First-principles data

Si2GeN4 [P21/m] was studied in DFT (PBEsol), where its lattice constant a equals 7.742 Å, its lattice constant b equals 2.965 Å, its lattice constant c equals 7.772 Å, its density equals 3.959 g/cm³, its mean distance to the nearest neighbour equals 1.749 Å and its β of the conventional cell equals 119.6 °. A Ti-on-Hf substitution (TiHf) in HfZrMo4 [F-43m] (1 of 4 replaced) was studied in DFT (PBE), where its lattice constant a equals 7.575 Å, its mean distance from the doped site to its 16 nearest neighbours equals 3.164 Å and its change in volume per atom equals -0.724 %. Within DFT (PBEsol), GeSiO4 [P21] is found to have a lattice constant a of 4.976 Å, a lattice constant b of 5.011 Å, a lattice constant c of 7.020 Å, a density of 3.125 g/cm³, a mean distance to the nearest neighbour of 1.678 Å and a β of the conventional cell of 90.22 °. In experiments on KS (P-62m), a = 8.49, c = 5.84 Å (Na2O2 type, X-ray diffraction). KS [P-62m] was studied in DFT (PBE), where its lattice constant a equals 8.563 Å and its lattice constant c equals 5.901 Å. Within r2SCAN meta-GGA, Zn5S2Se2Te [I-4m2] is found to have a lattice constant a of 4.008 Å and a lattice constant c of 27.98 Å. Within DFT (PBE), Hf substituting for Zr in ZrSi2 [C2/c] (1 in 10) is found to have a lattice constant a of 3.702 Å, a lattice constant b of 14.77 Å, a lattice constant c of 3.677 Å, a mean distance from the doped site to its 10 nearest neighbours of 2.807 Å and a change in volume per atom of -0.243 %. Within DFT (PBE), a substitutional Pt atom (PtAg) (site 2 of 2) in 4H-Ag [P63/mmc] (1 of 36 replaced) is found to have a lattice constant a of 2.935 Å, a lattice constant c of 9.546 Å, a mean distance from the doped site to its 12 nearest neighbours of 2.913 Å and a change in volume per atom of -0.420 %. A 2D slab of GaTe was studied in DFT (PBE), where its lattice constant a equals 4.128 Å and its height between the outermost atoms equals 5.023 Å. Within DFT (PBE), a Zr-on-Sc substitution (ZrSc) in rock-salt ScN (1 of 16 replaced) is found to have a lattice constant a of 4.515 Å, a mean distance from the doped site to its 6 nearest neighbours of 2.241 Å and a change in volume per atom of 0.275 %. A La-on-Hf substitution (LaHf) in tetragonal HfO2 ((001)-oriented, in-plane biaxial strain of +0.5%, 1 of 8 sites doped) was studied in DFT (PBEsol), where its lattice constant a equals 3.570 Å, its lattice constant c equals 5.262 Å, its mean distance from the doped site to its 4 nearest neighbours equals 2.368 Å and its change in volume per atom equals 2.763 %. ZrSnSe4 [P2/m] was studied in PBE+D3(BJ), where its lattice constant a equals 5.965 Å, its lattice constant b equals 3.767 Å, its lattice constant c equals 6.692 Å, its density equals 5.811 g/cm³, its mean distance to the nearest neighbour equals 2.694 Å and its β of the conventional cell equals 92.17 °. HfSn3Se8 [P2/m] was studied in PBE+D3(BJ), where its lattice constant a equals 6.031 Å, its lattice constant b equals 3.800 Å, its lattice constant c equals 13.27 Å, its density equals 6.369 g/cm³, its mean distance to the nearest neighbour equals 2.704 Å and its β of the conventional cell equals 91.08 °. Al substituting for Si in beta-Y2Si2O7 [C2/m] (1 in 6) was studied in DFT (PBEsol), where its lattice constant a equals 6.807 Å, its lattice constant b equals 9.079 Å, its lattice constant c equals 4.795 Å, its mean distance from the doped site to its 4 nearest neighbours equals 1.753 Å and its change in volume per atom equals 1.599 %. When AlN (F-43m) is measured, a = 4.38 Å (zincblende, metastable polytype). When AlN (P63mc) is measured, the density is 3.3 g/cm³ (ceramic, 99% purity). AlN [F-43m] was studied in DFT (PBEsol), where its lattice constant a equals 4.376 Å, its density equals 3.248 g/cm³, its mean distance to the nearest neighbour equals 1.895 Å and its mean distance from Al to its 4 nearest neighbours equals 1.895 Å. Al substituting for Ge (site 1 of 2) in CuGaGe2O6 [R3] (1 in 8) was studied in DFT-LDA, where its lattice constant a equals 4.946 Å, its lattice constant c equals 13.10 Å, its mean distance from the doped site to its 6 nearest neighbours equals 1.921 Å and its change in volume per atom equals -1.210 %. In2AlP3 [P3m1] was studied in DFT (PBEsol), where its lattice constant a equals 4.058 Å, its lattice constant c equals 9.949 Å, its density equals 4.090 g/cm³, its mean distance to the nearest neighbour equals 2.449 Å and its shortest distance between two atoms equals 2.356 Å.